Simulation summary

Ba2SrTeO6 (space group C2/m)
functional: HSE06
calculated least direct gap: 5.35 eV
calculated band gap with spin-orbit coupling: 5.28 eV

CuZn2(AsO4)2 (space group P-1)
functional: HSE06
calculated least direct gap: 4.08 eV
density: 4.93 g/cm³
energy above competing phases: -5 meV/atom
experiment: density 5.23 g/cm³ (stranskiite)